First-principles data

Compound, Case, Method, Remark, Energy change on adsorption of the intact reactant (negative if bound) [eV], ΔE (separated reactants → product) [eV], Reaction energy from separated reactants to product at the most favorable site found [eV]
α-cristobalite SiO2 cut along the (101) plane and hydroxylated to 4.9 Q³ Si–OH groups per nm², "etch step (*NH)(*O)2SiF + HCl(g) → (*NH)(*O)SiClF + *OH (HCl breaking the Si-O back bond; NH in place of one of the site's O neighbours), lateral cell size: 1.63 nm²", HSE06-D3(BJ)//r2SCAN+rVV10, not checked against measurements, -0.35, 0.78, 0.14